Calculated properties

When the (100) surface plane of tetragonal SrRuRhP2 (I-4m2) (5.9 Å thick layer) is calculated with r²SCAN+SOC (remark: doubtful: it includes the strain energy of another functional's geometry), the surface formation energy is 1.5 J/m^2.
We ran r2SCAN on neutral B in an interstitial position in trigonal Ca3AuIn3Ge2 (P31m) (supercell size: 27 atoms, reference: pure elements) and found that its energy of formation is 3.0 eV.
When a neutral Ge vacancy in BaPd3Ge (Imma) (30-atom cell, from the pure elements) is calculated with PET-OMat-S (machine-learned potential), the energy of formation is 2.6 eV.
When a neutral missing Al atom (site 1 of 2) in tetragonal MgAl2Se4 (I-4) (35-atom supercell) is calculated with DD-r²SCANH, the calculated electronic gap between occupied and empty levels is 1.469 eV, the net spin magnetic moment per cell is 1 μB and the maximum spin magnetic moment on a single atom is 0.290 μB.
When hexagonal Nb6CuAs2 (P-62m) is calculated with PBEsol, the electronic density of states near the Fermi level (within about 0.4 eV) is 0.815 states/eV per atom and the ω_max(Γ) of the simulation cell is 299.6 1/cm.
When the (111) surface of Co8N (Fm-3m) (8.2 Å film) is calculated with HISS (remark: doubtful: the run may have ended in a false, metastable or unconverged electronic or spin state), the maximum spin magnetic moment on a single atom is 2.200 μB.
We ran LDA on neutral Ga on the Se site (site 3 of 3) in hexagonal ordered GaSe0.75S0.25 (P-6m2) (48-atom supercell) (remark: doubtful: the moment doesn't fit the electron count, so bands are partly filled on this k-mesh) and found that its net spin magnetic moment per cell is 0.729 μB and its maximum spin magnetic moment on a single atom is 0.092 μB.
We ran HSEsol on the (110) surface plane of tetragonal NbPd2 (I4/mmm) (7.1 Å thick layer) and found that its calculated energy gap is 0.0 eV.
When the (010) surface plane of monoclinic ZrTe2 (C2/m) (3.9 Å thick layer) is calculated with r²SCAN+SOC, the electron affinity is 4.5 eV.
When the (001) surface plane of monoclinic Ag2Zn8Ga (C2/m) (19.0 Å thick layer) is calculated with HISS, the calculated energy gap is 0.0 eV.
We ran SG4 on the (001) surface plane of monoclinic Sr2SnS3 (C2/c) (4.0 Å thick layer) and found that its IP is 3.7 eV.
When orthorhombic Ti6SnPb (Amm2) is calculated with PET-MAD-S 1.6 (machine-learned potential), the average volume per atom is 18 A^3/atom.